Crystal	Case	Method	Remark	Stable charge with the Fermi level at the VBM of Si [e]	Stable charge with the Fermi level at the CBM of Si [e]
(V_O + F) complex near the interface of Al-doped HfO2/SiO2 on Si(001)	0.5 Å into the amorphous SiO2 from interface 2, the first interface of SiO2 with HfO2	HISS	one site in one model; shallow levels aren't counted; the passivant doesn't stay bonded at the defect; includes a wider rearrangement of the stack	1	-1